Calculated properties

[transition-state theory on HSE06-D3(BJ)//r2SCAN+rVV10] a-HfO₂ (6.7 OH/nm²), reaction [C4H10O3Si]H* + Hf(NMe2)4 → [C4H10O3Si]Hf(NMe2)3* + HNMe2 (Hf(NMe2)4 = tetrakis(dimethylamido)hafnium) at a full inhibitor layer of butyltrihydroxysilane (bound by Si(nBu)(OH)3 + OH* → SiC4H11O3* + H2O; 4.2 per nm²), 1.19 nm² surface unit cell, gas-phase pressure of 10 Pa (remark: not checked against measurements; one patch of a glass that a learned potential made; the reference layer relaxed to a lower form; with estimated vibrations): activation energy for reaction out of the adsorbed state from the Arrhenius equation at 250 °C = 0.37 eV, log10[k(250 °C)/s⁻¹] for the adsorbed precursor state reacting = 5.8, lg(k_rev/s⁻¹), T = 250 °C = 6.3, decadic logarithm of the reaction probability per incident molecule at 250 °C = -7.3